Compound & Symmetry & System & Theory & Result \\
\hline
V$_{2}$Pd$_{9}$Bi & P4/mmm & neutral missing Pd atom (site 1 of 4), 24 atoms/cell & r2SCAN & density of electronic states g(E) within roughly 0.4 eV on either side of the Fermi level 0.745 states/eV per atom; spin polarization around the Fermi energy 44.43 %; total spin moment per cell 7.775 Bohr magnetons; largest atomic spin magnetic moment 1.981 Bohr magnetons \\
BaCaCuO$_{3}$ & P$\bar{1}$ & substitutional Pb on the Ba site, 1 out of 6 & PBEsol & density of electronic states g(E) within roughly 0.4 eV on either side of the Fermi level 0.128 states/eV per atom \\
BeCdSi$_{2}$P$_{4}$ & Ama2 & - & MVS & density of electronic states g(E) within roughly 0.4 eV on either side of the Fermi level 0.083 states/eV per atom \\
InGa$_{2}$N$_{2}$As & P3m1 & neutral missing Ga atom (next to 1 N), 24 atoms/cell & HSE06 & density of electronic states g(E) within roughly 0.4 eV on either side of the Fermi level 0.124 states/eV per atom \\
K$_{3}$Cu$_{2}$F$_{7}$ & I4/mmm & neutral missing K atom (12-fold site), 24 atoms/cell & PBEsol & density of electronic states g(E) within roughly 0.4 eV on either side of the Fermi level 0.312 states/eV per atom; total spin moment per cell 0.009 Bohr magnetons; largest atomic spin magnetic moment 0.277 Bohr magnetons \\
FeSi-type PdAl & - & substitutional Cd on the Pd site, 1 out of 32 & r2SCAN & density of electronic states g(E) within roughly 0.4 eV on either side of the Fermi level 0.190 states/eV per atom \\
BaZn$_{2}$GaP & I4mm & neutral missing P atom, 25 atoms/cell & r2SCAN & density of electronic states g(E) within roughly 0.4 eV on either side of the Fermi level 0.253 states/eV per atom \\
Nb$_{5}$As$_{4}$ & I4/m & substitutional Ti on the Nb site (12-fold site), 1 out of 15 & PBEsol & density of electronic states g(E) within roughly 0.4 eV on either side of the Fermi level 0.453 states/eV per atom \\
Sr2PdNi3Ge4 & C222 & - & rev-vdW-DF2 & density of electronic states g(E) within roughly 0.4 eV on either side of the Fermi level 0.582 states/eV per atom \\
Ti$_{5}$AgAl$_{4}$ & P4/mmm & - & r2SCAN & density of electronic states g(E) within roughly 0.4 eV on either side of the Fermi level 0.846 states/eV per atom \\
Y$_{4}$Au$_{3}$Al & Pmm2 & substitutional Cu on the Au site (site 1 of 3), 1 out of 12 & r2SCAN & density of electronic states g(E) within roughly 0.4 eV on either side of the Fermi level 0.788 states/eV per atom \\
Sn$_{2}$Si$_{5}$C & Pm & neutral missing C atom, 32 atoms/cell & PBEsol & density of electronic states g(E) within roughly 0.4 eV on either side of the Fermi level 0.231 states/eV per atom \\
YPt$_{6}$Ga & P4/mmm & substitutional Sn on the Ga site, 1 out of 4 & r2SCAN+SOC & density of electronic states g(E) within roughly 0.4 eV on either side of the Fermi level 0.574 states/eV per atom \\
Ba$_{4}$SrGaAl$_{5}$ & P$\bar{6}$m2 & - & r2SCAN & density of electronic states g(E) within roughly 0.4 eV on either side of the Fermi level 0.653 states/eV per atom \\
SrInP & Pnma & - & SCAN+rVV10 & density of electronic states g(E) within roughly 0.4 eV on either side of the Fermi level 0.176 states/eV per atom \\
In3Ga2PSb4 & Imm2 & Sn substituting for Sb (site 1 of 4), 1 in 12 & PBEsol & density of electronic states g(E) within roughly 0.4 eV on either side of the Fermi level 0.189 states/eV per atom \\